DFT results

## melt-quenched amorphous Si₀.₉₅Ti₀.₀₅Ox
r²SCAN+rVV10 results
remark: a learned potential made the glass; the cells have voids
isochoric specific heat capacity from harmonic phonons at 100 K: 0.259 J/(g K)
isochoric specific heat capacity from harmonic phonons at 150 K: 0.407 J/(g K)
isochoric specific heat capacity from harmonic phonons at 200 K: 0.532 J/(g K)
isochoric specific heat capacity from harmonic phonons at 250 K: 0.638 J/(g K)
isochoric specific heat capacity from harmonic phonons at 300 K: 0.727 J/(g K)
isochoric specific heat capacity from harmonic phonons at 400 K: 0.864 J/(g K)